Calculations on MgB2O4 [I4/m] with PBEsol+D3(BJ) yield an electron band mass of 0.60 m₀.

With rVV10, we obtain for C6H6S6 [No. 14] (at a pressure of 3 GPa) an electron band mass of 1.32 m₀.

With HSEsol, we obtain for C14H12N2S4 [P-1] (remark: doubtful) an electron band mass of 1.91 m₀.

Calculations on NiMg2O4 [No. 65] (cell parameters taken from Mg2PdO4) with r²SCAN (remark: doubtful) yield an electron band mass of 1.29 m₀.

With PBEsol+D3(BJ), we obtain for C4H5Cl3O3 [No. 2] (at a pressure of 6 GPa) (remark: doubtful) an electron band mass of 2.72 m₀.

Calculations on WGeO4 [No. 52] (under biaxial strain of -1% in the (001) plane) with GGA-PBEsol (remark: doubtful: the cell may not be fully relaxed) yield an electron band mass of 2.25 m₀.

Calculations on Rb3SbSeTe3 [No. 160] with DFT-LDA yield an electron band mass of 0.43 m₀.

Calculations on fergusonite lutetium niobate [No. 15] (uniaxial [010] strain of +1%) with HSE12s+SOC (remark: doubtful) yield an electron band mass of 1.41 m₀.

Calculations on NaNCO [No. 8] with DFT-LDA yield an electron band mass of 0.66 m₀.

With rev-vdW-DF2, we obtain for ZrAg2Cl6 [No. 148] (remark: doubtful) an electron band mass of 1.48 m₀.

With TM, we obtain for BSiSbN4 [No. 146] an electron band mass of 0.63 m₀.

With HSE, we obtain for IrCuCs2Cl6 [No. 225] an electron band mass of 0.39 m₀.

With rev-vdW-DF2, we obtain for C6H3I3 [No. 19] (at a pressure of 3 GPa) an electron band mass of 1.41 m₀.

With r²SCAN, we obtain for Ba2ScAuO6 [Fm-3m] (remark: doubtful) an electron band mass of 0.53 m₀.

With GGA-PBEsol, we obtain for ZrBi2Ag2O4Se2 [No. 139] (under biaxial strain of +0.75% in the (001) plane) an electron band mass of 0.22 m₀.

Calculations on Al2Ga3In2P7 [No. 160] (+1.5% [1-100] uniaxial strain, lateral dimensions fixed) with r²SCAN yield an electron band mass of 0.16 m₀.

With r²SCAN, we obtain for ordered Cd0.5Zn0.5S0.5Se0.5 [No. 160] (+1.12% shear, axes [1-100] and [0001]) an electron band mass of 0.14 m₀.

With GGA-PBEsol, we obtain for Cs2MgI4 [P21/m] an electron band mass of 0.32 m₀.

Calculations on CsGeN [No. 129] with GGA-PBEsol (remark: doubtful: the cells may differ in a second way, such as a distortion that only some of them made, so their differences needn't come from the stated change) yield an electron band mass of 1.59 m₀.

With r²SCAN, we obtain for C14H14Cl2N2OZn [No. 2] (at a pressure of 1 GPa) (remark: doubtful) an electron band mass of 6.13 m₀.

With HSE, we obtain for orthorhombic BeSiN2 [Pna21] (+1.5% biaxial strain in the (001) plane, other dimensions held) an electron band mass of 0.46 m₀.

Calculations on α-N [Pa-3] (at 0.5 GPa) with DFT-LDA yield an electron band mass of 1.23 m₀.

Calculations on InGaZnO4 (IGZO) [No. 160] (under biaxial strain of +1.5% in the (10-10) plane) with mBJ yield an electron band mass of 0.32 m₀. As measured, unstrained InGaZnO4 (amorphous) has an electron mass of 0.34 m_e.

With GGA-PBEsol, we obtain for Zn3Pb3S2Se4 [No. 8] an electron band mass of 0.43 m₀.